DFT results

According to PBEsol ΔSCF on r²SCAN geometries, an O–F defect pair (O_S–F_S) in 2H-MoS2 [P63/mmc, no. 194] (2H polytype, at the measured lattice, charge -1, atom: Mo with 1 O at 2.06 Å, 1 F at 2.14 Å and 4 S at 2.38 to 2.41 Å, 2.1 Å from the defect) (remark: such values missed their lab check, which had only other elements; less sure, as charge may have moved towards the hole) has a core-level Mo 3d binding-energy shift (relative to the perfect crystal) of -0.15 eV. At the r²SCAN ΔSCF level, Mo on W's site next to interstitial H in 2H-WS2 [P63/mmc] (2H polytype, at the measured lattice, charge -1, atom: Mo with 6 S at 2.37 to 2.73 Å, part of the defect) (remark: such values missed their lab check, which had only other elements) shows a core-level Mo 3d binding-energy shift (relative to Mo on W's site at charge 0) of -1.22 eV, an initial-state part of the Mo 3d shift (relative to Mo on W's site at charge 0) of -1.09 eV and a final-state (screening) part of the Mo 3d shift (relative to Mo on W's site at charge 0) of -0.13 eV. At the LAK ΔSCF on r²SCAN geometries level, a Mo atom (bonded to 1 N at 2.08 Å and 9 Mo at 2.60 to 3.19 Å; bonded to the added N; in the electrode's outer plane) at N on O's site (1.4 Å outside the electrode's outer plane) in a stack of m-HfO2(010) clad between Mo(110) electrode layers (remark: atoms' shifts narrowly missed their lab check; one small model of the interface) shows a core-level Mo 3d binding-energy shift (relative to the same atom without the defect) of -0.07 eV.